Si-I, $\mathrm{In_{Si}}$–$\mathrm{Fe_{i}}$ center, charge +1, spin 2, about Cs symmetry, nucleus: Si with 4 Si at 2.34 to 2.40 Å and 1 Fe at 2.84 Å, 2.84 Å from the atom with the most spin, mean of 2 alike | DD-PBE0 on HSE06 geometries (remark: the isotropic part lacks core polarization) | isotropic ²⁹Si hyperfine coupling a -4.23 MHz | axial ²⁹Si hyperfine coupling b (A∥ = a + 2b) -0.61 MHz
4H-SiC (P6$_3$mc), $\mathrm{Ti_{Si}}$–$\mathrm{V_{Si}}$ center, 4H polytype, charge -3, spin 1/2, on the hexagonal site of Si and the quasi-cubic site of Si, about C1 symmetry, nucleus: Si with 4 C at 1.83 to 1.90 Å, 1.83 Å from the atom with the most spin | HSE06 (remark: the isotropic part lacks core polarization) | isotropic ²⁹Si hyperfine coupling a 30.8 MHz | axial ²⁹Si hyperfine coupling b (A∥ = a + 2b) 0.72 MHz
beta-Si$_3$N$_4$, $\mathrm{S_{N}}$ center, charge -2, spin 1/2, on the N site with 3 Si at a mean 1.74 Å, about C1 symmetry, nucleus: Si with 4 N at 1.71 to 1.75 Å, 3.04 Å from the atom with the most spin | PBEsol on HSE06 geometries (remark: this charge is never the stable one; the isotropic part lacks core polarization) | isotropic ²⁹Si hyperfine coupling a -65.9 MHz | axial ²⁹Si hyperfine coupling b (A∥ = a + 2b) -2.96 MHz
alpha-quartz SiO$_2$ (P3$_2$21), $\mathrm{Sn_{Si}}$–$\mathrm{V_{O}}$ center, charge -1, spin 1/2, about C1 symmetry, nucleus: Si with 3 O at 1.63 to 1.64 Å, 2.7 Å from the atom with the most spin | r2SCAN on HSE06 geometries (remark: the isotropic part lacks core polarization) | isotropic ²⁹Si hyperfine coupling a -836 MHz | axial ²⁹Si hyperfine coupling b (A∥ = a + 2b) -31.8 MHz